Relaxed structures from a DFT study of these cases:
- an O vacancy with added N near the interface of amorphous Al2O3 on ZnO(11-20)
- an O vacancy near the interface of amorphous Al2O3 on ZnO(11-20)

They can include metastable forms and reference structures, such as a clean host or a free molecule. Learned potentials proposed many of the starting structures, and made any amorphous part.

A periodic cell (Al50NO138Zn64, charge +4, net moment 1 μB), relaxed in HSE06:
253
Lattice="11.2082 0 0 0 10.4233 0 0 0 24.4161" pbc="T T T"
O 7.722 4.607 0.197
Zn 7.538 2.529 0.294
Zn 9.561 0.004 0.546
O 9.647 1.981 0.485
O 3.904 7.147 0.509
O 7.586 10.101 0.531
Zn 3.829 5.148 0.585
Zn 1.947 7.868 0.725
O 1.975 9.779 0.733
O 3.814 2.042 0.798
Zn 1.927 2.6 0.779
O 1.899 4.621 0.775
O 9.506 7.314 0.775
Zn 7.676 8.026 0.817
Zn 3.718 0.033 0.903
Zn 9.419 5.307 0.897
O 6.775 2.121 2.124
Zn 6.728 5.181 2.067
Zn 10.401 2.589 2.245
O 4.844 4.637 2.188
Zn 4.866 7.785 2.222
O 10.377 9.84 2.237
Zn 6.729 0.14 2.269
Zn 4.896 2.668 2.347
O 6.74 7.152 2.261
O 4.905 9.784 2.273
Zn 1.059 10.402 2.302
O 1.058 1.971 2.356
O 10.425 4.582 2.353
O 1.123 7.209 2.407
Zn 10.498 7.883 2.405
Zn 1.075 5.259 2.471
Zn 7.664 2.64 3.825
O 7.631 4.616 3.759
O 7.64 9.793 3.823
Zn 9.507 0.003 3.903
O 3.953 1.964 3.901
O 9.514 1.984 3.881
Zn 2.07 2.573 3.946
Zn 3.955 5.213 3.891
O 3.958 7.19 3.865
Zn 7.645 7.803 3.906
O 2.065 9.807 3.916
Zn 3.94 10.396 3.915
O 2.094 4.556 3.966
Zn 9.5 5.215 3.99
O 9.521 7.191 3.961
Zn 2.094 7.835 3.988
O 6.759 1.969 5.454
Zn 4.883 2.583 5.529
Zn 10.48 2.579 5.498
O 4.877 4.564 5.513
Zn 6.745 5.181 5.455
O 6.744 7.157 5.526
Zn 4.874 7.783 5.524
O 4.888 9.763 5.506
O 10.474 9.77 5.492
Zn 1.133 10.4 5.536
Zn 6.746 10.404 5.476
O 1.139 1.957 5.566
O 10.478 4.563 5.562
Zn 1.153 5.179 5.589
O 1.147 7.159 5.588
Zn 10.486 7.789 5.577
O 9.569 1.941 7.141
Zn 7.699 2.569 7.077
O 7.685 4.552 7.095
Zn 7.686 7.776 7.123
O 2.09 9.752 7.135
O 7.702 9.754 7.078
Zn 3.955 10.381 7.118
Zn 9.565 10.379 7.12
O 3.97 1.945 7.156
Zn 2.1 2.562 7.167
O 2.096 4.541 7.2
Zn 3.969 5.166 7.162
Zn 9.558 5.167 7.195
O 3.968 7.145 7.168
O 9.557 7.147 7.218
Zn 2.098 7.774 7.192
O 6.79 1.932 8.728
Zn 10.532 2.578 8.711
Zn 6.772 5.16 8.722
O 4.913 9.736 8.708
O 10.529 9.718 8.73
Zn 1.181 10.382 8.743
Zn 6.76 10.374 8.678
O 1.185 1.944 8.832
Zn 4.922 2.567 8.755
O 4.904 4.549 8.817
O 10.497 4.554 8.847
Zn 1.18 5.142 8.817
O 1.167 7.123 8.846
O 6.791 7.141 8.803
Zn 10.524 7.742 8.804
Zn 4.902 7.765 8.786
Zn 7.741 2.523 10.301
O 7.718 4.513 10.349
Zn 7.817 7.828 10.273
O 2.144 9.717 10.323
O 7.765 9.763 10.276
Zn 4.018 10.374 10.336
Zn 9.616 10.377 10.299
O 4.041 1.948 10.409
O 9.618 1.925 10.375
Zn 2.189 2.566 10.397
O 3.984 7.104 10.433
Zn 2.136 7.755 10.396
O 2.107 4.548 10.466
Zn 4.002 5.129 10.456
Zn 9.591 5.104 10.497
O 9.616 7.112 10.56
Zn 10.707 2.448 11.859
O 5.005 9.736 11.861
O 10.661 9.809 11.947
Zn 6.787 10.308 11.928
Zn 6.839 4.827 12.031
Zn 1.409 10.344 12.003
O 1.338 1.89 12.122
O 6.833 1.963 12.05
Zn 4.852 2.385 12.138
O 10.56 4.415 12.15
Zn 1.216 5.13 12.12
N 6.757 7.052 12.122
Zn 10.556 7.812 12.086
Zn 4.665 7.904 12.092
O 4.928 4.488 12.194
O 1.21 7.156 12.239
O 8.114 9.598 13.141
O 2.651 9.389 13.226
O 8.182 4.169 13.292
O 7.149 7.144 13.285
O 9.374 1.61 13.426
Al 9.756 10.213 13.415
O 3.638 1.655 13.488
Al 7.784 2.463 13.467
O 2.414 4.285 13.454
O 3.728 6.799 13.464
Al 2.236 7.741 13.595
Al 2.12 2.535 13.719
Al 4.01 5.042 13.678
Al 9.923 4.393 13.876
Al 3.76 0.018 14.131
O 9.848 7.965 14.085
O 0.458 2.937 14.347
O 0.041 5.486 14.497
Al 8.137 8.43 14.477
O 11.051 0.176 14.595
O 5.346 10.027 14.646
O 6.82 2 14.858
Al 10.389 1.88 14.954
O 4.858 4.264 14.998
Al 10.97 7.077 15.136
O 1.223 8.08 15.071
O 9.524 3.51 15.377
Al 1.244 4.343 15.424
Al 6.662 0.308 15.472
O 2.519 0.231 15.595
O 8.358 9.992 15.577
Al 0.954 9.783 15.717
O 2.439 2.912 15.757
O 2.667 5.508 15.845
O 7.647 7.334 15.753
Al 6.105 3.239 15.959
O 6.895 4.84 16.378
O 4.958 7.72 16.393
Al 3.664 4.091 16.456
O 10.097 1.533 16.65
Al 6.196 6.455 16.604
O 10.329 6.654 16.708
Al 3.146 1.461 16.856
O 4.646 2.583 16.882
Al 10.033 3.266 17.12
O 0.385 4.223 17.061
Al 3.414 6.74 17.051
Al 8.74 7.189 17.126
Al 9.343 10.356 17.118
O 6.288 0.061 17.163
O 11.051 9.561 17.167
O 7.266 2.665 17.378
O 4.663 5.46 17.501
Al 4.977 9.124 17.664
O 3.837 0.029 17.835
O 1.709 6.803 17.812
Al 7.435 4.349 17.974
O 8.806 8.727 18
Al 0.207 5.887 18.073
O 7.315 6.65 18.139
O 9.19 4.472 18.225
Al 6.973 1.224 18.311
O 2.015 1.518 18.331
O 2.891 3.993 18.387
O 3.833 7.899 18.463
O 8.627 0.702 18.629
Al 1.337 3.091 18.896
Al 10.968 8.959 18.9
Al 4.479 4.486 19.008
O 10.748 2.527 19.076
Al 7.503 8.194 19.111
Al 2.726 0.11 19.186
O 10.562 7.204 19.215
Al 2.321 7.684 19.214
O 6.051 9.13 19.214
O 6.217 4.116 19.257
O 1.517 9.23 19.306
O 0.483 4.778 19.531
Al 9.949 4.019 19.842
Al 9.687 1.333 19.989
O 6.243 1.471 19.985
O 10.361 10.045 20.21
O 8.607 2.795 20.305
O 2.091 6.675 20.541
Al 5.634 10.273 20.52
Al 6.918 3.11 20.583
O 3.837 10.259 20.628
O 1.8 3.032 20.694
O 4.008 4.774 20.677
Al 2.119 4.855 20.714
O 8.082 7.706 20.651
Al 9.702 6.893 20.808
O 9.415 5.166 21.073
O 6.745 4.415 21.792
O 10.967 7.617 21.816
O 6.602 9.634 21.849
O 10.345 1.518 21.86
Al 10.886 10.209 21.938
O 1.408 0.208 21.954
Al 5.124 5.092 22.033
Al 1.716 1.999 22.097
O 5.394 6.837 22.162
Al 1.501 7.084 22.197
Al 7.052 7.762 22.202
Al 3.101 10.095 22.335
O 1.76 5.263 22.393
O 3.353 1.565 22.616
O 2.827 8.254 22.603
Al 8.393 4.896 22.706
O 8.547 6.779 22.849
O 8.517 3.041 22.86
Al 10.252 2.657 23.342
O 4.537 4.153 23.424
Al 4.52 7.914 23.42
O 10.168 9.439 23.371
O 0.883 2.754 23.476
Al 10.207 7.635 23.533
O 4.492 9.782 23.529
O 6.108 1.553 23.6
Al 4.545 2.378 23.621
O 10.313 4.556 23.647
Al 6.329 10.156 23.59
Al 0.835 4.947 23.808
O 6.363 8.236 23.837
O 0.668 6.859 23.939

A periodic cell (Al50NO138Zn64, charge +3), relaxed in HSE06:
253
Lattice="11.2082 0 0 0 10.4233 0 0 0 24.4161" pbc="T T T"
Zn 7.505 2.701 0.212
O 9.66 1.798 0.516
O 3.878 7.17 0.496
O 7.529 10.073 0.544
O 7.548 4.636 0.593
Zn 3.784 5.165 0.581
Zn 9.522 10.262 0.555
Zn 1.826 2.628 0.721
O 1.816 4.628 0.736
O 1.961 9.839 0.738
O 3.747 2.1 0.797
O 9.435 7.328 0.829
Zn 1.948 7.935 0.763
Zn 7.596 7.976 0.815
Zn 3.705 0.092 0.902
Zn 9.276 5.302 0.97
O 6.708 2.114 2.144
Zn 10.337 2.554 2.212
O 4.717 4.665 2.234
Zn 6.627 5.208 2.175
Zn 4.803 7.817 2.228
Zn 1.019 0.006 2.3
Zn 6.7 0.158 2.259
O 1.024 1.994 2.338
Zn 4.857 2.698 2.343
O 6.656 7.205 2.322
O 4.856 9.812 2.283
O 10.366 9.811 2.287
O 10.389 4.552 2.363
O 1.096 7.204 2.417
Zn 10.461 7.859 2.416
Zn 1.021 5.25 2.461
Zn 7.611 2.651 3.803
O 7.611 9.814 3.837
Zn 3.902 0.002 3.909
Zn 9.473 0.015 3.907
O 3.906 1.989 3.914
O 9.471 1.993 3.891
Zn 2.025 2.592 3.925
O 7.578 4.622 3.864
Zn 3.88 5.242 3.919
O 3.901 7.221 3.89
Zn 7.611 7.826 3.909
O 2.028 9.828 3.924
O 2.027 4.572 3.981
Zn 9.45 5.198 3.986
O 9.479 7.18 3.99
Zn 2.041 7.857 3.992
Zn 1.101 0 5.534
Zn 6.716 0.015 5.465
O 6.722 1.996 5.479
Zn 4.849 2.614 5.521
Zn 10.442 2.597 5.487
O 4.823 4.594 5.54
Zn 6.695 5.203 5.503
O 6.698 7.182 5.539
Zn 4.837 7.814 5.519
O 4.859 9.79 5.502
O 10.446 9.785 5.511
O 1.103 1.978 5.568
O 10.44 4.577 5.58
Zn 1.105 5.197 5.595
O 1.109 7.179 5.61
Zn 10.45 7.807 5.569
Zn 7.679 2.603 7.075
O 7.657 4.582 7.137
Zn 7.658 7.814 7.085
O 2.071 9.778 7.138
O 7.684 9.785 7.074
Zn 3.933 10.416 7.1
Zn 9.548 10.408 7.129
O 3.94 1.974 7.164
O 9.546 1.965 7.155
Zn 2.071 2.588 7.154
O 2.064 4.565 7.209
Zn 3.931 5.199 7.178
Zn 9.526 5.192 7.195
O 3.952 7.178 7.19
O 9.524 7.178 7.237
Zn 2.09 7.802 7.179
Zn 6.747 0.023 8.655
O 6.779 1.991 8.748
Zn 4.904 2.599 8.746
Zn 10.514 2.605 8.715
Zn 6.738 5.178 8.749
O 10.533 9.745 8.743
O 4.912 9.775 8.683
Zn 1.184 10.414 8.748
O 1.169 1.971 8.837
O 4.873 4.575 8.826
O 10.483 4.58 8.84
Zn 1.168 5.152 8.833
O 6.769 7.165 8.792
Zn 4.892 7.809 8.797
Zn 10.563 7.776 8.758
O 1.177 7.137 8.851
Zn 7.966 7.913 10.032
O 7.818 9.793 10.199
Zn 9.652 0.026 10.321
Zn 7.712 2.59 10.342
O 2.157 9.727 10.325
Zn 4.023 10.414 10.306
O 4.028 1.976 10.411
O 9.602 1.983 10.394
Zn 2.174 2.592 10.4
O 7.666 4.592 10.393
Zn 2.165 7.766 10.377
O 2.108 4.574 10.482
Zn 4.011 5.13 10.485
Zn 9.566 5.089 10.484
O 4.007 7.106 10.453
O 9.629 7.115 10.546
O 5.062 9.667 11.743
Zn 10.693 2.441 11.913
O 10.695 9.818 11.946
Zn 6.83 10.22 11.868
O 6.787 1.815 11.99
Zn 10.652 7.864 11.972
Zn 1.439 10.357 12.016
O 1.35 1.891 12.113
Zn 4.873 2.39 12.13
O 10.56 4.43 12.108
Zn 1.205 5.126 12.147
Zn 4.518 7.966 12.137
O 4.972 4.525 12.21
Zn 6.895 4.948 12.153
O 1.247 7.168 12.239
O 8.191 3.882 13.101
O 8.122 9.48 13.067
O 2.718 9.359 13.211
N 7.793 6.601 13.312
O 9.377 1.47 13.42
Al 7.765 2.26 13.394
O 2.441 4.272 13.444
O 3.656 1.63 13.473
O 3.747 6.793 13.485
Al 9.809 10.072 13.494
Al 2.247 7.729 13.624
Al 2.143 2.518 13.722
Al 4.028 5.033 13.695
Al 9.799 4.482 13.778
O 8.8 6.126 13.8
Al 3.776 0.013 14.164
O 9.964 8.242 14.168
O 0.489 2.927 14.318
O 0.078 5.521 14.422
Al 8.138 8.399 14.449
O 11.154 0.217 14.577
O 5.372 9.977 14.598
O 6.797 1.95 14.825
Al 10.407 1.882 14.886
O 4.886 4.25 14.997
Al 10.982 7.105 15.101
O 1.272 8.078 15.092
O 9.514 3.544 15.263
Al 1.254 4.358 15.349
Al 6.662 0.273 15.464
O 8.375 10.014 15.519
O 2.573 0.211 15.6
O 2.454 2.898 15.736
Al 0.991 9.791 15.711
O 2.703 5.496 15.814
O 7.581 7.377 15.755
Al 6.122 3.213 15.931
O 6.915 4.83 16.387
O 4.947 7.704 16.389
Al 3.667 4.066 16.462
O 10.086 1.587 16.6
O 10.309 6.654 16.65
Al 6.183 6.436 16.652
Al 3.17 1.453 16.865
O 4.664 2.552 16.853
Al 10.024 3.341 16.965
O 0.37 4.265 16.965
Al 3.429 6.726 17.038
O 6.298 0.026 17.15
Al 8.727 7.199 17.093
O 11.072 9.595 17.129
Al 9.361 10.385 17.081
O 7.265 2.62 17.33
O 4.676 5.444 17.504
Al 4.986 9.103 17.678
O 3.857 0.013 17.842
O 1.731 6.794 17.781
O 8.822 8.739 17.939
Al 7.453 4.272 17.97
Al 0.228 5.866 18.019
O 7.321 6.682 18.135
O 9.215 4.428 18.165
Al 6.982 1.201 18.306
O 2.037 1.498 18.329
O 2.923 3.945 18.359
O 3.86 7.869 18.474
O 8.638 0.682 18.6
Al 11.005 8.944 18.831
Al 1.366 3.045 18.948
Al 4.496 4.466 19.017
O 10.601 7.194 19.135
Al 7.532 8.239 19.085
Al 2.743 0.099 19.192
O 10.826 2.451 19.189
O 6.233 4.082 19.247
Al 2.337 7.661 19.201
O 6.059 9.143 19.218
O 1.546 9.211 19.265
O 0.524 4.744 19.464
Al 9.979 3.965 19.79
Al 9.686 1.264 20.005
O 6.262 1.463 19.977
O 10.364 9.945 20.142
O 8.621 2.782 20.211
O 2.093 6.665 20.531
Al 5.632 10.285 20.529
Al 6.966 3.1 20.608
O 8.123 7.76 20.617
O 3.833 10.305 20.641
O 1.829 3.032 20.724
O 4.016 4.771 20.675
Al 2.127 4.856 20.741
Al 9.737 6.938 20.718
O 9.464 5.207 20.948
O 6.775 4.405 21.788
O 10.98 7.649 21.771
O 10.151 1.232 21.856
O 6.591 9.645 21.852
Al 10.842 9.964 21.911
O 1.343 0.187 21.953
Al 5.162 5.094 22.031
Al 1.627 1.99 22.115
O 5.38 6.848 22.125
Al 1.522 7.125 22.19
Al 7.036 7.771 22.183
Al 3.068 10.122 22.346
O 1.715 5.284 22.392
O 2.857 8.287 22.54
Al 8.597 4.939 22.589
O 3.254 1.584 22.675
O 8.445 6.785 22.81
O 8.69 3.235 22.973
Al 10.089 2.299 23.291
O 0.648 2.781 23.396
O 4.512 4.177 23.414
Al 4.511 7.932 23.402
O 10.119 9.277 23.391
O 4.467 9.817 23.536
O 6.073 1.585 23.576
Al 4.505 2.404 23.625
O 10.226 5.261 23.618
Al 10.165 7.424 23.561
Al 6.307 10.175 23.597
Al 0.756 5.099 23.81
O 6.317 8.241 23.819
O 0.783 7 23.927

A periodic cell (Al50NO138Zn64, charge +3, net moment 2 μB), relaxed in HSE06:
253
Lattice="11.2082 0 0 0 10.4233 0 0 0 24.4161" pbc="T T T"
Zn 7.524 2.699 0.212
O 9.679 1.796 0.516
O 3.892 7.167 0.503
O 7.569 4.637 0.597
Zn 3.8 5.161 0.587
O 7.544 10.068 0.553
Zn 9.537 10.262 0.56
Zn 1.836 2.624 0.722
O 1.829 4.63 0.743
O 3.759 2.094 0.797
O 9.454 7.335 0.834
Zn 1.963 7.931 0.773
Zn 7.61 7.973 0.825
O 1.976 9.833 0.756
Zn 3.719 0.087 0.908
Zn 9.297 5.306 0.979
O 6.723 2.111 2.15
Zn 10.351 2.551 2.216
O 4.734 4.66 2.241
Zn 6.644 5.204 2.18
Zn 4.819 7.814 2.232
Zn 1.033 0.005 2.312
Zn 6.714 0.155 2.267
O 1.038 1.994 2.346
Zn 4.869 2.691 2.344
O 6.672 7.202 2.335
O 4.869 9.81 2.295
O 10.379 9.81 2.294
O 10.402 4.55 2.375
O 1.109 7.199 2.427
Zn 10.475 7.858 2.428
Zn 1.036 5.244 2.471
Zn 7.623 2.648 3.809
O 7.62 9.809 3.85
Zn 9.483 0.011 3.912
O 3.919 1.984 3.92
O 9.484 1.99 3.897
Zn 2.039 2.587 3.935
O 7.59 4.62 3.875
Zn 3.896 5.237 3.924
O 3.915 7.216 3.894
Zn 7.623 7.82 3.929
O 2.041 9.823 3.938
Zn 3.915 10.419 3.922
O 2.042 4.568 3.994
Zn 9.464 5.194 3.998
O 9.492 7.177 3.999
Zn 2.054 7.851 4.003
Zn 6.725 0.006 5.478
O 6.733 1.988 5.484
Zn 4.861 2.607 5.525
Zn 10.456 2.591 5.492
O 4.837 4.588 5.549
Zn 6.709 5.205 5.514
Zn 4.85 7.809 5.522
O 4.865 9.787 5.527
O 10.456 9.779 5.516
Zn 1.111 10.417 5.546
O 1.117 1.973 5.581
O 10.452 4.57 5.594
Zn 1.117 5.193 5.606
O 1.119 7.174 5.619
O 6.713 7.183 5.567
Zn 10.458 7.799 5.586
Zn 7.691 2.595 7.076
O 7.667 4.573 7.149
Zn 7.675 7.803 7.134
O 7.686 9.779 7.093
Zn 3.937 10.408 7.124
Zn 9.55 10.401 7.125
O 3.954 1.968 7.173
O 9.558 1.959 7.163
Zn 2.082 2.582 7.171
O 2.073 4.559 7.226
Zn 3.939 5.194 7.18
Zn 9.54 5.183 7.211
O 3.944 7.173 7.182
O 9.537 7.163 7.245
Zn 2.075 7.797 7.203
O 2.075 9.775 7.158
O 6.788 1.968 8.749
Zn 4.923 2.609 8.742
Zn 10.531 2.594 8.721
O 10.513 9.732 8.742
O 4.907 9.766 8.737
Zn 6.751 10.418 8.672
O 4.89 4.585 8.841
Zn 1.167 5.155 8.842
Zn 6.76 5.192 8.756
O 6.778 7.173 8.825
Zn 4.898 7.792 8.767
Zn 10.516 7.755 8.813
Zn 1.161 10.404 8.757
O 1.184 1.963 8.858
O 10.488 4.567 8.865
O 1.156 7.137 8.866
Zn 3.98 0.007 10.304
Zn 7.763 2.554 10.306
Zn 7.83 7.854 10.272
O 2.141 9.733 10.333
O 7.735 9.793 10.282
Zn 9.605 10.396 10.304
O 9.633 1.94 10.399
O 4.053 1.982 10.406
Zn 2.187 2.578 10.431
O 7.711 4.543 10.382
O 3.974 7.142 10.421
Zn 2.11 7.77 10.418
O 2.105 4.562 10.493
Zn 9.595 5.108 10.517
Zn 3.984 5.162 10.469
O 9.61 7.118 10.57
Zn 10.758 2.427 11.887
O 4.953 9.799 11.933
O 10.661 9.796 11.93
Zn 6.816 10.347 11.937
Zn 1.393 10.326 12.033
O 6.841 1.98 12.052
Zn 4.872 2.523 12.102
O 10.572 4.396 12.15
Zn 6.842 4.848 12.066
N 6.707 7.132 12.09
Zn 4.678 7.847 12.065
Zn 10.553 7.794 12.106
O 1.388 1.856 12.154
O 4.927 4.556 12.218
Zn 1.235 5.11 12.175
O 1.224 7.159 12.246
O 8.134 9.54 13.087
O 7.143 7.105 13.241
O 2.707 9.387 13.2
O 8.191 4.182 13.296
O 3.757 1.614 13.422
O 9.373 1.599 13.402
Al 9.74 10.206 13.389
Al 7.801 2.474 13.474
O 2.437 4.22 13.475
O 3.732 6.805 13.47
Al 4.177 10.332 13.536
Al 2.25 7.764 13.605
Al 2.205 2.424 13.818
Al 3.991 5.051 13.753
Al 9.934 4.39 13.87
O 9.833 7.894 14.057
O 0.501 2.874 14.35
O 0.081 5.464 14.461
Al 8.134 8.408 14.465
O 5.547 9.926 14.496
O 11.012 0.13 14.564
O 6.839 1.982 14.849
Al 10.412 1.841 14.936
O 4.902 4.242 15.004
O 1.215 8.08 15.044
Al 10.984 7.053 15.111
O 9.547 3.478 15.344
Al 1.295 4.314 15.369
Al 6.716 0.289 15.456
O 8.392 9.971 15.534
O 2.347 0.329 15.658
O 2.497 2.915 15.725
O 7.658 7.282 15.718
Al 0.934 9.789 15.711
O 2.737 5.496 15.795
Al 6.121 3.202 15.972
O 6.931 4.796 16.39
O 4.992 7.691 16.373
Al 3.696 4.059 16.485
O 10.106 1.508 16.635
Al 6.221 6.409 16.61
O 10.344 6.618 16.673
Al 3.142 1.405 16.828
O 4.664 2.537 16.873
O 0.422 4.217 16.999
Al 3.465 6.718 17.031
O 6.301 0.032 17.127
Al 10.085 3.247 17.082
Al 8.75 7.146 17.099
O 11.043 9.525 17.143
Al 9.353 10.319 17.111
O 7.279 2.611 17.366
O 4.7 5.43 17.498
Al 5.005 9.093 17.655
O 1.76 6.782 17.778
O 3.858 10.404 17.809
O 8.78 8.698 17.925
Al 7.474 4.277 17.979
Al 0.254 5.858 18.029
O 7.328 6.634 18.128
O 9.234 4.438 18.175
Al 6.982 1.182 18.313
O 2.08 1.516 18.365
O 2.934 3.976 18.371
O 3.9 7.845 18.464
O 8.634 0.65 18.619
Al 11.058 8.931 18.848
Al 1.386 3.063 18.927
Al 4.517 4.469 19.025
O 10.805 2.478 19.087
O 10.617 7.194 19.145
Al 7.52 8.194 19.079
Al 2.775 0.1 19.179
Al 2.377 7.65 19.195
O 6.074 9.144 19.205
O 6.252 4.084 19.262
O 1.588 9.2 19.269
O 0.529 4.75 19.483
Al 9.987 3.985 19.798
Al 9.701 1.264 19.985
O 6.28 1.457 19.99
O 10.399 9.953 20.133
O 8.649 2.782 20.219
O 2.114 6.663 20.53
Al 5.655 10.275 20.529
Al 6.987 3.096 20.612
O 8.122 7.742 20.616
O 3.859 10.296 20.636
O 1.806 3.032 20.723
O 4.03 4.759 20.688
Al 2.138 4.851 20.745
Al 9.748 6.943 20.724
O 9.476 5.213 20.965
O 10.193 1.249 21.835
O 6.794 4.398 21.8
O 10.995 7.657 21.773
O 6.607 9.635 21.858
Al 10.866 9.97 21.906
O 1.367 0.179 21.958
Al 5.18 5.086 22.039
Al 1.643 1.984 22.113
O 5.397 6.84 22.133
Al 1.54 7.128 22.187
Al 7.05 7.766 22.189
Al 3.093 10.119 22.338
O 1.728 5.288 22.397
O 2.878 8.284 22.541
Al 8.612 4.938 22.604
O 3.277 1.584 22.663
O 8.466 6.791 22.819
O 8.71 3.231 22.977
Al 10.114 2.298 23.291
O 0.673 2.766 23.405
O 4.53 4.172 23.424
Al 4.526 7.928 23.407
O 10.131 9.291 23.387
O 4.482 9.815 23.542
O 6.09 1.58 23.585
Al 4.521 2.398 23.626
O 10.243 5.254 23.63
Al 10.18 7.438 23.564
Al 6.322 10.17 23.603
Al 0.774 5.113 23.819
O 6.331 8.236 23.828
O 0.796 7.008 23.928
